Calculated properties

HgK2Te(113) surface [P4/mmm, #123] / r²SCAN / surface energy σ 0.21 J/m^2
Sc2Ca7O10(110) surface [P-1, #2] / r²SCAN / surface energy σ 0.96 J/m^2
AuRh4Sb12(310) surface [Im-3, #204] / r²SCAN (remark: perhaps lowered by a distortion) / surface energy σ 0.80 J/m^2
Y3SiN4F(111) surface [I4/mcm, #140] / r²SCAN / surface energy σ 1.52 J/m^2
Ga2Ir5Ca2(01-18) surface [R-3m, #166] / r²SCAN / surface energy σ 1.72 J/m^2
VCu2AgTe4(001) surface [P-42m, #111] / r²SCAN / surface energy σ 0.34 J/m^2
Hf2ScCd2NaS8(100) surface [P222_1, #17] / r2SCAN+rVV10 / surface energy σ 0.50 J/m^2
Zn2Au4Sr(211) surface [I4/mmm, #139] / r²SCAN / surface energy σ 0.77 J/m^2
Ga2Nb2GeSi(111) surface [Amm2, #38] / r²SCAN / surface energy σ 1.63 J/m^2
VNa2CsS4(101) surface [I-42m, #121], another cut / r²SCAN (remark: perhaps lowered by a distortion) / surface energy σ 0.38 J/m^2
Al13Ti2Sc5(113) surface [P4/mmm, #123] / r²SCAN / surface energy σ 1.36 J/m^2
Y5Li3Te8(01-15) surface [R-3m, #166] / r2SCAN+rVV10 / surface energy σ 0.69 J/m^2
Be3CdSe4(110) surface [Pmn2_1, #31] / r2SCAN+rVV10 / surface energy σ 0.53 J/m^2
Al5As3S3(30-4) surface [P2_1, #4] / r2SCAN+rVV10 (remark: perhaps lowered by a distortion) / surface energy σ 0.76 J/m^2
MgNb35N18 [Cm], (110) surface / r²SCAN / surface energy σ 2.99 J/m^2
BeCaI4(011) surface [P2_1/c, #14] / r2SCAN+rVV10 / surface energy σ 0.16 J/m^2
SnNi2I6(01-12) surface [R3m, #160] / r2SCAN+rVV10 / surface energy σ 0.20 J/m^2
IrBa3C(001) surface [Pmmm, #47] / r²SCAN / surface energy σ 0.30 J/m^2
C49 titanium digermanide(131) surface / GGA-PBEsol / surface energy σ 1.21 J/m^2
NaGeP(10-12) surface [P6_3mc, #186] / r2SCAN+rVV10 (remark: may be polar) / surface energy σ 0.86 J/m^2
YCsTe4(110) surface [P4/nmm, #129] / r2SCAN+rVV10 / surface energy σ 0.32 J/m^2
In2CuAsSe2(001) surface [I-4m2, #119] / r2SCAN+rVV10 / surface energy σ 0.37 J/m^2
MoTeSe(11-20) surface [P6_3mc, #186] / r2SCAN+rVV10 / surface energy σ 1.09 J/m^2
ScGa2Al [P-3m1], (10-10) surface / r²SCAN / surface energy σ 1.18 J/m^2
Sb3AsS4Br3Cl(101) surface [P1, #1] / r²SCAN / surface energy σ 0.07 J/m^2
MgBeF4 [P3121], (0001) surface / r2SCAN+rVV10 / surface energy σ 0.64 J/m^2
Y2MgNSe2F [P21/m], (100) surface / r2SCAN+rVV10 / surface energy σ 0.60 J/m^2
Zr5In7Ga5Sn3 [F222], (101) surface / r²SCAN / surface energy σ 1.01 J/m^2
Sc2Ti5Al13 [P4/mmm], (115) surface / r²SCAN / surface energy σ 1.23 J/m^2
TaZn2Ga [P4/mmm], (111) surface / r²SCAN / surface energy σ 1.65 J/m^2
Ga4Co3Fe(211) surface [Im-3m, #229] / r²SCAN / surface energy σ 1.79 J/m^2
Si3O6S [P21], (011) surface / r²SCAN (remark: may be polar) / surface energy σ 0.99 J/m^2